Compound  Method  Remark  Vibrational thermal conductivity at 300 K [W/mK]
amorphous Co-B-P (32 at.% B and 11 at.% P, balance Co)  r2SCAN  a learned potential made the glass; this method failed its lab check  0.88
amorphous W61Co39  r2SCAN  a learned potential made the glass; some cells are partly ordered; this method failed its lab check  0.55
Fe-B-Ta glass (23 at.% B and 20 at.% Ta, balance Fe)  r2SCAN  a learned potential made the glass; this method failed its lab check  0.53
Fe-B-Sc glass (29 at.% B and 7 at.% Sc, balance Fe)  r2SCAN  a learned potential made the glass; this method failed its lab check  0.83
Ni-Hf-Al glass (15 at.% Hf and 14 at.% Al, balance Ni)  r2SCAN  a learned potential made the glass; some cells are partly ordered; this method failed its lab check  0.67
Fe-B-Ta glass (16 at.% B and 11 at.% Ta, balance Fe)  r2SCAN  a learned potential made the glass; this method failed its lab check  0.71
amorphous Fe43Co36B21  r2SCAN  a learned potential made the glass; this method failed its lab check  0.95
Fe-Si-B glass (20 at.% Si and 16 at.% B, balance Fe)  r2SCAN  a learned potential made the glass; this method failed its lab check  0.84